Simulation summary

Within B3LYP-D4/C-PCM with no outer waters, [Ru(C3H3O4)(H2O)4]⁺ dissolved in water (octahedral, singlet, ligand bound by 2 carboxyl O, protonated at carboxyl O; ligand, in any protonation state: malonate) is found to have a minimum Ru–O_carboxyl bond distance of 2.071 Å, a largest distance from Ru to a coordinated carboxyl O atom of 2.080 Å, a minimum Ru–O(H2O) bond distance of 2.138 Å and a Ru–H2O bond length (max) of 2.163 Å.